DFT results

PET-OMat-S (machine-learned potential) gives tetragonal CCaRu (P4/nmm) (remark: without LO-TO splitting) a maximum zone-center phonon frequency (no LO-TO splitting) of 481 cm-1.
r2SCAN predicts that orthorhombic ordered AlP0.25As0.75 (Amm2) (cell parameters taken from Ga4PAs3) has an average electron effective mass of 0.31 m_e.